Relaxed structures from a DFT study of interstitial C near the interface of SiO2 on 4H-SiC(1-100)

They can include metastable forms and reference structures, such as a clean host or a free molecule. Learned potentials proposed many of the starting structures, and made any amorphous part.

A periodic cell (C81H4O69Si112, charge +1, net moment 1 μB), relaxed in r2SCAN:
266
Lattice="12.3112 0 0 0 10.0772 0 -0.1149 0.7693 25.09" pbc="T T T"
Si 4.509 5.274 0.128
Si 7.62 5.168 0.177
C 7.723 7.085 0.169
C 1.451 7.197 0.195
H 3.011 10.057 0.165
Si 1.466 5.303 0.29
Si 10.74 5.142 0.352
C 10.711 7.034 0.374
Si 6.045 7.871 0.738
C 6.074 4.571 1.037
Si 6.087 2.684 1.117
Si 3.009 2.797 1.116
C 9.144 4.543 1.139
Si 3.011 7.777 1.068
C 6.135 9.71 1.097
Si 9.174 2.692 1.235
Si 12.284 2.658 1.162
C 12.298 4.544 1.173
C 3.03 4.698 1.168
Si 9.184 7.759 1.203
Si 12.258 7.767 1.174
C 3.023 9.642 1.184
C 9.174 9.648 1.177
C 12.216 9.645 1.19
Si 1.48 0.206 2.042
Si 4.562 0.237 2.004
C 1.52 2.099 2.037
C 4.54 2.121 1.995
Si 7.649 0.166 2.077
Si 10.71 0.186 2.1
C 7.619 2.066 2.076
C 10.734 2.082 2.082
C 5.67 7.516 2.506
Si 6.218 4.983 2.893
Si 9.213 5.182 2.935
Si 3.062 5.258 2.935
C 12.293 7.103 2.936
C 3.003 7.151 2.882
Si -0.011 5.202 2.95
C 9.263 7.093 2.964
C 6.595 6.774 3.066
Si 1.512 2.724 3.823
Si 4.573 2.699 3.806
Si 10.755 2.694 3.85
C 1.534 4.61 3.841
C 4.618 4.599 3.796
C 10.757 4.582 3.832
Si 1.487 7.759 3.829
Si 4.408 7.912 3.822
C 1.494 9.648 3.826
C 4.55 9.743 3.821
Si 7.688 2.635 3.861
C 7.728 4.488 3.859
Si 10.791 7.731 3.857
C 7.66 9.593 3.857
C 10.742 9.614 3.86
Si 7.862 7.734 3.992
Si 3.014 0.241 4.73
Si 6.118 0.186 4.733
Si 12.281 0.192 4.738
C 9.229 2.042 4.744
C -0.018 2.086 4.724
C 3.037 2.117 4.715
C 6.12 2.07 4.704
Si 9.224 0.165 4.761
C 4.621 7.152 5.538
Si 1.526 5.233 5.624
Si 4.615 5.24 5.575
Si 7.7 5.193 5.629
Si 10.764 5.219 5.617
C 1.53 7.13 5.609
C 10.775 7.113 5.629
C 7.737 7.095 5.697
Si -0.018 2.71 6.504
Si 3.055 2.726 6.493
Si 6.136 2.704 6.477
Si 9.232 2.692 6.519
C -0.016 4.599 6.512
C 3.079 4.616 6.497
C 6.136 4.598 6.474
C 9.241 4.58 6.511
Si -0.007 7.746 6.527
Si 3.069 7.757 6.497
Si 6.157 7.75 6.493
C -0.017 9.634 6.511
C 3.054 9.645 6.49
C 6.142 9.632 6.495
C 9.231 9.622 6.529
Si 9.265 7.737 6.568
C 4.6 2.084 7.34
C 1.514 2.089 7.375
C 7.677 2.079 7.369
C 10.772 2.085 7.419
Si 1.517 10.271 7.4
Si 4.598 10.267 7.375
Si 7.686 10.262 7.395
Si 10.771 10.267 7.424
Si -0.026 5.227 8.304
Si 3.076 5.23 8.296
Si 6.139 5.226 8.254
Si 9.236 5.221 8.297
C -0.015 7.121 8.306
C 3.083 7.125 8.275
C 6.157 7.118 8.255
C 9.247 7.114 8.319
Si 4.609 2.708 9.102
Si 7.68 2.707 9.145
C 7.674 4.595 9.114
C 4.611 9.62 9.136
Si 1.506 2.703 9.152
Si 10.772 2.713 9.214
C 1.514 4.593 9.164
C 4.626 4.597 9.18
C 10.754 4.603 9.235
Si 1.534 7.748 9.174
Si 4.639 7.737 9.162
Si 7.694 7.747 9.176
Si 10.761 7.749 9.226
C 1.518 9.634 9.172
C 7.696 9.632 9.161
C 10.775 9.637 9.198
C 3.07 2.05 9.931
C 6.125 2.071 9.976
C 9.213 2.08 10.04
Si 3.077 10.23 10.032
Si 6.144 10.265 10.016
C 0.005 2.1 10.13
Si -0.005 10.274 10.11
Si 9.233 10.273 10.07
Si 1.505 5.237 10.939
Si 7.664 5.234 10.868
C 1.54 7.128 10.947
C 4.681 7.114 10.942
Si 4.666 5.221 11.002
Si 10.741 5.258 11.048
C 7.697 7.132 10.954
C 10.737 7.15 11.025
Si 3.055 2.7 11.634
Si 6.083 2.675 11.735
Si 9.227 2.685 11.819
C 3.054 4.588 11.763
C 9.14 4.562 11.796
Si 3.129 7.698 11.796
Si -0.005 7.767 11.837
Si 6.189 7.8 11.849
C 3.091 9.569 11.812
C 6.154 9.674 11.779
C 6.223 4.549 11.875
C -0.022 4.652 11.949
Si 9.193 7.816 11.898
C -0.001 9.629 11.9
C 9.236 9.693 11.856
Si 0.004 2.757 11.953
C 4.533 2.087 12.608
C 1.63 2.051 12.668
C 7.62 2.113 12.65
C 10.752 2.087 12.737
Si 1.584 10.225 12.708
Si 4.608 10.274 12.674
Si 7.664 10.325 12.696
Si 10.778 10.291 12.811
O 8.712 4.941 13.166
O 3.304 6.921 13.245
O -0.035 7.109 13.337
Si 7.169 4.446 13.547
Si 3.011 5.33 13.475
O 6.392 7.485 13.473
O 8.985 7.555 13.525
Si 0.104 5.509 13.639
H 10.681 2.475 13.763
O 7.321 2.831 13.903
O 2.142 2.521 13.968
Si 3.786 2.767 14.148
H 4.643 9.814 14.077
O 1.584 5.24 14.219
O 1.73 9.724 14.238
O 7.62 9.709 14.207
O 4.029 4.395 14.342
Si 7.663 8.079 14.353
O 10.831 9.816 14.375
O 11.387 5.091 14.807
O 6.665 5.117 14.889
O 4.224 2.059 15.505
O 2.802 7.74 15.727
Si 1.764 8.994 15.677
O 7.65 7.79 15.942
Si 11.192 9.394 15.904
O 0.242 8.508 15.971
O 11.016 3.088 16.445
Si 11.33 4.677 16.371
Si 6.11 5.153 16.406
O 5.073 6.399 16.463
O 9.96 8.648 16.601
O 11.507 0.602 16.813
Si 3.983 7.516 16.828
O 2.281 10.086 16.77
Si 4.204 2.822 16.936
O 5.489 3.774 16.98
O 2.954 3.839 17.081
O 0.448 4.922 17.135
O 10.118 5.448 17.091
O 4.625 9.011 17.111
Si 8.51 8.339 17.241
O 7.412 5.268 17.308
Si 11.689 2.028 17.467
O 0.928 2.413 17.715
Si 3.59 10.136 17.74
Si 1.532 3.914 17.825
O 7.78 9.642 17.934
O 4.173 1.559 17.956
Si 8.802 5.534 18.03
O 3.216 7.087 18.197
O 8.68 7.144 18.362
O 11.013 2.149 18.925
O 8.91 4.369 19.174
O 3.188 9.571 19.21
O 1.814 4.323 19.363
Si 3.328 7.983 19.542
Si 8.021 10.209 19.466
O 9.592 9.791 19.597
O 7.888 1.786 19.767
O 4.828 7.72 20.09
Si 8.564 3.239 20.317
O 11.699 8.145 20.289
O 7.016 9.309 20.43
Si 11.274 2.147 20.523
O 2.096 7.571 20.484
Si 10.683 9.361 20.703
Si 1.195 4.322 20.851
O 0.193 3.066 21.008
O 0.374 5.718 21.045
Si 0.599 7.324 21.033
Si 6.111 8.061 21.005
O 11.546 10.702 21.023
O 9.898 2.763 21.113
O 6.938 6.682 21.249
O 7.779 4.168 21.442
O 2.422 4.121 21.93
O 9.701 8.956 21.919
Si 7.804 5.638 22.151
O 9.249 6.408 22.352
O 5.452 8.4 22.443
O 0.559 7.892 22.54
Si 9.394 7.881 23.046
O 2.846 9.046 22.999
Si 2.727 4.484 23.469
Si 4.381 8.976 23.469
Si 1.34 8.81 23.588
O 4.098 5.366 23.734
O 7.31 5.469 23.709
O 0.715 10.321 23.666
O 4.921 10.527 23.691
O 7.619 0.911 23.834
O 10.461 0.876 23.887
O 1.459 5.424 23.889
O 8.016 8.245 23.884
H 10.68 5.487 24.035
O 10.651 8.128 24.051
Si 6.135 1.169 24.484
Si 11.948 1.051 24.559
Si 9.04 1.208 24.592
O 2.828 3.252 24.569
O 5.937 2.772 24.704
O 12.192 2.667 24.771
O 9.05 2.827 24.823
C 4.387 7.969 25.066

A periodic cell (C81H4O69Si112, charge -2), relaxed in r2SCAN:
266
Lattice="12.3112 0 0 0 10.0772 0 -0.1149 0.7693 25.09" pbc="T T T"
Si 4.531 5.265 0.129
C 4.603 7.182 0.115
Si 7.626 5.151 0.152
C 7.762 7.057 0.169
C 1.504 7.178 0.198
H 3.041 10.026 0.159
Si 10.763 5.128 0.304
Si 1.49 5.285 0.269
C 10.751 7.023 0.335
C 6.059 4.559 0.978
Si 6.161 7.758 1.026
Si 12.303 2.643 1.126
Si 6.098 2.675 1.099
Si 3.031 2.775 1.107
C 0.015 4.525 1.103
C 9.161 4.524 1.06
C 3.041 4.67 1.147
Si 3.061 7.754 1.113
C 6.168 9.639 1.129
C 9.2 9.634 1.145
Si 9.192 2.681 1.184
Si 9.22 7.739 1.17
Si 12.293 7.75 1.15
C 3.049 9.621 1.181
C 12.244 9.629 1.162
Si 1.502 0.186 2.031
Si 4.599 0.192 2.01
C 1.532 2.08 2.01
C 4.557 2.092 1.982
C 7.634 2.059 2.012
C 10.752 2.069 2.024
Si 7.673 0.168 2.067
Si 10.727 0.18 2.073
Si 6.089 5.199 2.797
C 6.139 7.098 2.803
Si -0.014 5.189 2.888
Si 3.046 5.241 2.928
Si 9.194 5.189 2.869
C -0.001 7.09 2.887
C 3.059 7.13 2.896
C 9.213 7.092 2.906
C 7.595 4.559 3.646
C 10.772 4.58 3.711
Si 1.507 2.703 3.808
Si 4.579 2.702 3.788
Si 7.658 2.678 3.781
Si 10.737 2.7 3.802
C 1.514 4.591 3.815
C 4.585 4.592 3.78
Si 1.513 7.735 3.808
Si 4.612 7.739 3.766
Si 7.664 7.709 3.783
Si 10.768 7.73 3.79
C 1.502 9.628 3.808
C 4.6 9.631 3.789
C 7.665 9.59 3.813
C 10.747 9.607 3.811
C 9.197 1.986 4.636
Si 3.051 0.178 4.689
Si 6.14 0.169 4.697
Si 12.27 0.177 4.712
C 3.046 2.076 4.688
C 6.121 2.068 4.674
C 12.276 2.076 4.696
Si 9.207 10.18 4.736
Si 7.615 5.164 5.432
C 7.633 7.06 5.515
C 10.815 7.125 5.506
Si 1.492 5.218 5.609
Si 4.597 5.221 5.577
Si 10.73 5.224 5.568
C 1.52 7.116 5.598
C 4.602 7.118 5.561
C 9.143 4.369 5.981
Si 9.196 2.627 6.402
Si 6.167 7.726 6.448
Si 3.043 2.704 6.468
Si 6.144 2.698 6.456
Si 12.258 2.711 6.481
C 3.053 4.595 6.486
C 6.131 4.582 6.458
C 12.262 4.583 6.497
Si 3.063 7.739 6.466
Si 12.262 7.742 6.474
C 3.051 9.631 6.473
C 6.142 9.619 6.472
C 9.215 9.568 6.511
C 12.279 9.634 6.493
Si 9.235 7.326 6.578
C 9.397 5.449 6.951
C 4.594 2.077 7.325
Si 4.602 10.257 7.345
C 1.494 2.083 7.359
C 7.667 2.068 7.366
C 10.737 2.1 7.409
Si 7.702 10.234 7.365
Si 10.723 10.25 7.389
Si 1.501 10.267 7.367
Si 6.174 5.243 8.233
Si 3.056 5.232 8.276
Si 12.204 5.246 8.285
C 3.068 7.128 8.266
C 6.175 7.136 8.251
C 12.253 7.142 8.297
C 9.223 7.279 8.538
Si 9.248 5.396 8.642
Si 1.488 2.723 9.125
Si 4.602 2.723 9.076
Si 7.678 2.726 9.13
Si 4.637 7.74 9.133
Si 1.509 7.751 9.144
C 4.602 9.627 9.127
Si 10.748 2.736 9.212
C 1.483 4.612 9.152
C 4.624 4.612 9.165
C 7.642 4.606 9.208
Si 7.663 7.82 9.235
C 1.507 9.641 9.159
C 7.662 9.685 9.181
C 10.784 9.697 9.214
Si 10.761 7.826 9.277
C 10.774 4.612 9.389
C 3.058 2.065 9.918
C 6.108 2.1 9.979
Si 3.064 10.241 10.002
Si 6.123 10.299 10.008
C 0.004 2.127 10.133
C 9.196 2.102 10.06
Si -0.005 10.31 10.094
Si 9.219 10.3 10.063
Si 1.49 5.251 10.922
Si 7.628 5.256 10.93
C 1.525 7.143 10.939
C 4.669 7.128 10.936
Si 4.655 5.233 10.984
C 7.659 7.156 11.018
Si 10.759 5.279 11.138
C 10.747 7.175 11.095
Si 3.043 2.716 11.613
Si 6.071 2.698 11.728
Si 9.212 2.716 11.824
C 3.042 4.603 11.759
Si 3.115 7.709 11.772
C 3.077 9.583 11.802
C 6.133 9.695 11.787
Si 0.003 2.779 11.947
C 6.19 4.567 11.93
C 9.127 4.597 11.861
Si 0.003 7.789 11.859
Si 6.159 7.821 11.871
Si 9.18 7.835 11.917
C -0.004 9.654 11.903
C 9.222 9.713 11.866
C 0.004 4.671 12.011
C 4.518 2.101 12.603
C 1.626 2.068 12.665
C 7.603 2.133 12.662
C 10.747 2.11 12.738
Si 1.577 10.248 12.691
Si 4.589 10.292 12.662
Si 7.647 10.346 12.692
Si 10.768 10.315 12.793
O 8.683 4.942 13.241
O 3.292 6.941 13.238
O 0.036 7.142 13.376
Si 3.018 5.347 13.464
O 6.345 7.524 13.517
Si 7.136 4.444 13.576
O 8.961 7.582 13.558
Si 0.153 5.537 13.663
H 10.682 2.495 13.765
O 7.289 2.828 13.93
O 2.137 2.538 13.972
Si 3.781 2.786 14.128
H 4.607 9.842 14.072
O 7.601 9.742 14.219
O 1.716 9.759 14.237
O 4.039 4.411 14.338
O 1.621 5.261 14.275
Si 7.635 8.111 14.361
O 10.82 9.843 14.374
O 11.41 5.136 14.826
O 6.665 5.116 14.94
O 4.213 2.093 15.505
O 2.786 7.775 15.737
Si 1.747 9.027 15.664
Si 11.177 9.423 15.892
O 7.632 7.82 15.96
O 0.229 8.539 15.983
Si 11.307 4.707 16.372
Si 6.084 5.183 16.432
O 10.997 3.117 16.452
O 5.054 6.437 16.469
O 9.952 8.678 16.609
O 11.488 0.629 16.811
Si 3.97 7.559 16.829
O 2.256 10.118 16.769
Si 4.169 2.861 16.925
O 5.449 3.814 17.019
O 2.916 3.877 17.064
O 10.068 5.465 17.062
O 4.606 9.058 17.111
O 0.403 4.952 17.18
Si 8.503 8.361 17.247
O 7.355 5.313 17.381
Si 11.672 2.052 17.466
O 0.913 2.438 17.71
Si 3.561 10.175 17.736
Si 1.508 3.942 17.832
O 4.13 1.603 17.957
Si 8.781 5.555 18.04
O 7.768 9.653 17.956
O 3.221 7.129 18.207
O 8.692 7.168 18.37
O 11.009 2.167 18.928
O 8.926 4.37 19.158
O 3.165 9.612 19.208
O 1.816 4.334 19.365
Si 8.021 10.211 19.491
Si 3.326 8.027 19.554
O 9.598 9.805 19.594
O 7.89 1.794 19.767
O 4.823 7.789 20.102
Si 8.564 3.249 20.314
O 11.699 8.156 20.311
Si 11.274 2.161 20.529
O 2.089 7.594 20.469
O 7.015 9.323 20.459
Si 10.677 9.371 20.718
Si 1.208 4.337 20.864
O 0.195 3.083 20.999
O 0.385 5.733 21.04
Si 6.11 8.065 21.042
O 11.547 10.714 21.015
O 9.898 2.779 21.11
Si 0.607 7.341 21.058
O 6.932 6.67 21.181
O 7.765 4.177 21.407
O 2.445 4.122 21.912
O 9.672 8.969 21.904
Si 7.795 5.652 22.127
O 9.239 6.426 22.288
O 5.479 8.316 22.496
O 0.605 7.909 22.551
Si 9.373 7.884 23.037
O 2.936 8.96 23.062
Si 2.752 4.498 23.464
Si 1.413 8.792 23.625
Si 4.468 8.915 23.591
O 0.776 10.305 23.649
O 4.1 5.411 23.697
O 7.303 5.473 23.663
O 4.974 10.476 23.694
O 7.649 0.879 23.828
O 1.478 5.434 23.844
O 10.502 0.857 23.857
O 7.989 8.22 23.853
H 10.716 5.509 23.974
O 10.648 8.121 24.004
Si 11.99 1.03 24.545
Si 6.173 1.098 24.532
O 2.859 3.255 24.538
Si 9.075 1.186 24.578
O -0.076 2.647 24.726
O 5.945 2.706 24.703
O 9.083 2.809 24.766

A periodic cell (C81H4O69Si112, charge -2), relaxed in r2SCAN:
266
Lattice="12.3112 0 0 0 10.0772 0 -0.1149 0.7693 25.09" pbc="T T T"
C 4.564 7.19 0.124
Si 7.599 5.159 0.182
Si 4.498 5.276 0.161
C 7.731 7.064 0.184
C 1.453 7.178 0.222
H 2.969 10.03 0.154
Si 1.444 5.288 0.307
Si 10.72 5.137 0.35
C 10.713 7.029 0.366
C 6.042 4.571 1.022
Si 6.123 7.769 1.026
Si 6.057 2.684 1.099
Si 2.99 2.778 1.121
C 9.126 4.532 1.115
Si 3.018 7.763 1.119
C 6.102 9.65 1.083
Si 12.259 2.643 1.157
Si 9.152 2.685 1.214
C 12.273 4.531 1.166
C 3.003 4.674 1.166
Si 9.182 7.754 1.192
Si 12.248 7.755 1.188
C 2.992 9.63 1.177
C 9.156 9.648 1.151
C 12.196 9.632 1.184
Si 1.456 0.193 2.049
Si 4.549 0.199 1.994
Si 7.593 0.18 2.021
C 1.493 2.087 2.028
C 4.516 2.099 1.978
C 7.582 2.075 2.013
Si 10.686 0.18 2.101
C 10.714 2.074 2.059
C 6.106 7.104 2.811
Si 6.083 5.209 2.86
Si 9.154 5.2 2.918
Si 3.017 5.251 2.938
C 3.019 7.139 2.898
C 9.181 7.1 2.933
C 12.26 7.097 2.936
Si 12.252 5.196 2.954
C 7.562 9.601 3.718
Si 1.477 2.707 3.825
Si 4.545 2.706 3.785
Si 7.616 2.692 3.796
Si 10.688 2.687 3.844
C 1.49 4.599 3.833
C 4.558 4.598 3.784
C 7.612 4.571 3.768
C 10.702 4.578 3.81
Si 7.619 7.72 3.786
Si 10.719 7.728 3.848
Si 1.484 7.758 3.821
Si 4.573 7.755 3.762
C 1.454 9.645 3.824
C 4.547 9.641 3.769
C 10.705 9.612 3.855
C 9.135 2.039 4.632
Si 9.091 10.21 4.635
Si 3.017 0.186 4.692
Si 6.081 0.177 4.686
C 3.019 2.085 4.692
C 6.076 2.079 4.668
C 12.249 2.097 4.735
Si 12.228 0.2 4.765
C 7.607 7.033 5.535
C 4.577 7.128 5.547
Si 4.582 5.238 5.567
Si 7.663 5.158 5.579
Si 10.712 5.196 5.611
Si 1.505 5.257 5.607
C 1.507 7.14 5.597
C 10.749 7.098 5.606
C 8.801 9.387 6.206
Si 6.097 2.716 6.448
C 6.094 4.591 6.447
Si 9.141 7.654 6.431
Si 6.126 7.756 6.443
Si 9.269 2.301 6.543
Si 3.051 2.718 6.471
Si 0.024 2.778 6.512
C 9.209 4.535 6.479
C -0.016 4.645 6.491
C 3.051 4.612 6.483
Si 3.055 7.758 6.466
Si 12.272 7.756 6.509
C 0.043 9.632 6.531
C 3.045 9.639 6.472
C 6.046 9.636 6.459
C 9.541 0.423 6.828
C 4.572 2.086 7.326
Si 4.572 10.269 7.337
Si 7.658 10.267 7.335
C 1.543 2.096 7.37
C 7.56 2.097 7.354
Si 1.556 10.274 7.38
C 10.963 2.249 7.542
Si 11.049 0.36 7.601
Si 6.137 5.231 8.212
Si 9.227 5.211 8.229
C 6.156 7.126 8.225
Si -0.038 5.249 8.286
Si 3.066 5.237 8.272
C -0.013 7.136 8.297
C 3.074 7.133 8.263
C 9.237 7.127 8.258
Si 1.511 2.711 9.143
Si 4.612 2.713 9.074
Si 7.67 2.716 9.086
C 7.667 4.606 9.091
Si 4.643 7.748 9.125
Si 7.701 7.762 9.12
C 4.615 9.631 9.121
C 7.709 9.633 9.127
C 1.507 4.605 9.158
C 4.621 4.606 9.162
Si 1.534 7.767 9.155
Si 10.758 7.769 9.182
C 1.543 9.653 9.183
Si 10.817 2.793 9.252
C 10.748 4.663 9.254
C 10.866 9.642 9.286
C 3.079 2.064 9.936
C 6.125 2.079 9.964
C 9.224 2.108 10.01
Si 3.097 10.244 10.021
Si 6.164 10.271 9.972
Si 9.259 10.3 9.999
C 0.039 2.122 10.183
Si 0.043 10.29 10.165
Si 7.672 5.25 10.828
Si 1.503 5.254 10.922
C 1.542 7.146 10.944
C 4.684 7.128 10.925
C 7.705 7.147 10.928
Si 4.668 5.234 10.969
Si 10.735 5.298 11.036
C 10.739 7.18 11.017
Si 3.06 2.715 11.626
Si 6.091 2.688 11.701
Si 9.228 2.702 11.782
C 3.057 4.603 11.755
C 9.14 4.582 11.783
Si 3.137 7.713 11.779
Si -0.003 7.788 11.83
Si 6.201 7.814 11.813
C 3.106 9.585 11.819
C 6.167 9.688 11.755
C 9.246 9.719 11.83
C 6.226 4.563 11.853
Si 9.197 7.844 11.863
Si 0.02 2.777 11.969
C -0.022 4.674 11.951
C 0.031 9.644 11.953
C 4.547 2.106 12.605
C 7.625 2.132 12.63
C 1.646 2.073 12.693
C 10.751 2.108 12.733
Si 1.609 10.245 12.723
Si 4.631 10.29 12.654
Si 7.678 10.344 12.658
Si 10.779 10.311 12.795
O 8.708 4.959 13.159
O 3.307 6.939 13.242
O -0.034 7.127 13.34
Si 7.164 4.459 13.508
Si 3.017 5.346 13.455
O 6.4 7.506 13.455
O 8.996 7.583 13.507
Si 0.115 5.528 13.619
H 10.654 2.495 13.757
O 7.325 2.849 13.889
O 2.168 2.531 13.998
Si 3.81 2.787 14.135
H 4.678 9.84 14.063
O 1.592 5.258 14.216
O 7.627 9.738 14.185
O 4.031 4.418 14.346
Si 7.672 8.108 14.317
O 1.776 9.76 14.266
O 10.819 9.847 14.383
O 11.408 5.116 14.814
O 6.647 5.125 14.862
O 4.253 2.089 15.506
Si 1.776 9.015 15.683
O 2.81 7.756 15.753
O 7.664 7.821 15.919
Si 11.194 9.418 15.894
O 0.25 8.534 15.975
Si 11.353 4.697 16.366
Si 6.123 5.169 16.378
O 11.033 3.109 16.452
O 5.096 6.425 16.48
O 9.972 8.675 16.623
O 11.519 0.619 16.817
Si 4.001 7.538 16.839
O 2.286 10.097 16.797
Si 4.219 2.846 16.93
O 5.497 3.807 16.998
O 2.965 3.856 17.098
O 0.465 4.937 17.145
O 10.149 5.463 17.109
O 4.639 9.036 17.121
Si 8.509 8.353 17.23
O 7.445 5.27 17.256
Si 11.7 2.043 17.47
O 0.939 2.427 17.725
Si 3.602 10.158 17.749
Si 1.543 3.929 17.838
O 4.187 1.582 17.957
Si 8.811 5.54 18.016
O 7.769 9.637 17.954
O 3.243 7.113 18.216
O 8.675 7.149 18.346
O 11.021 2.161 18.926
O 8.898 4.366 19.155
O 3.204 9.6 19.223
O 1.818 4.334 19.375
Si 8.008 10.201 19.491
Si 3.333 8.012 19.563
O 9.584 9.801 19.609
O 7.877 1.787 19.77
O 4.82 7.753 20.127
Si 8.551 3.246 20.314
O 11.69 8.16 20.31
Si 11.27 2.16 20.528
O 2.077 7.599 20.466
O 7.001 9.313 20.463
Si 10.667 9.37 20.729
Si 1.196 4.342 20.868
O 0.187 3.085 21.003
O 0.37 5.737 21.035
O 11.536 10.715 21.024
O 9.891 2.778 21.1
Si 0.596 7.345 21.057
Si 6.101 8.058 21.064
O 6.932 6.67 21.219
O 7.767 4.175 21.422
O 2.419 4.145 21.936
O 9.671 8.961 21.92
Si 7.793 5.644 22.156
O 9.236 6.421 22.323
O 5.455 8.315 22.513
O 0.579 7.905 22.554
Si 9.365 7.885 23.06
O 2.893 8.953 23.082
Si 2.711 4.508 23.492
Si 1.367 8.788 23.643
Si 4.431 8.923 23.592
O 4.064 5.414 23.733
O 7.298 5.465 23.694
O 0.731 10.302 23.67
O 4.927 10.493 23.652
O 7.611 0.907 23.824
O 10.463 0.869 23.863
O 1.424 5.427 23.885
O 7.979 8.227 23.873
H 10.671 5.499 24.026
O 10.637 8.123 24.035
Si 6.118 1.117 24.503
Si 11.945 1.032 24.564
Si 9.037 1.202 24.584
O 2.814 3.256 24.554
O 5.897 2.727 24.694
O 12.191 2.65 24.755
O 9.058 2.825 24.789
